ordered ZnTe0.25Se0.25S0.5 (Cm, no. 8); r2SCAN meta-GGA; electron effective mass m*: 0.17 m_e
ordered InGa0.5Al0.5O3 (P-6m2, no. 187); PW91; electron effective mass m*: 0.24 m_e
ordered PtZr0.5Ti0.5S4, 2D form; rVV10 (remark: doubtful); electron effective mass m*: 0.46 m_e
Al2 B3 N3 P2 (Cm, no. 8); DFT (PBE); electron effective mass m*: 0.46 m_e
Cs1 Ge1 I3 (P4/mbm, no. 127); LAK; electron effective mass m*: 0.10 m_e
Ba1 Ge2 O5 (P-1, no. 2); DFT-LDA; electron effective mass m*: 0.31 m_e
ordered W0.25Mo0.75S1.5Se0.5 (Cm, no. 8), under 4 GPa; PBE+D3(BJ) (remark: doubtful); electron effective mass m*: 0.49 m_e
SnGeSi2O8 (P3); PBEsol+D3(BJ); electron effective mass m*: 0.71 m_e